r2SCAN ΔSCF on r2SCAN+rVV10 geometries run on 0.25 ML O(fcc)/Ir(111)-(2×2), surface Ir atom (bonded to 9 Ir, and to C of the adsorbate; 1.2 Å below the adsorbate-free surface's top heavy atom) beside intact adsorbed CH3, adsorbed at an areal density of 0.98/nm² finished: Ir 4f7/2 binding energy (referenced to the Fermi level, calibrated to one measured line) = 60.35 eV, Ir 4f7/2 binding energy shift relative to the substrate peak = -0.46 eV, Ir 4f7/2 CLS in the initial-state approximation, relative to the substrate peak = -0.57 eV, final-state component of the Ir 4f7/2 CLS (referenced to the substrate line) = 0.11 eV